Simulation summary

r2SCAN meta-GGA gives Mo2C/GaAs (100) an interfacial energy σ of 1.79 J/m^2.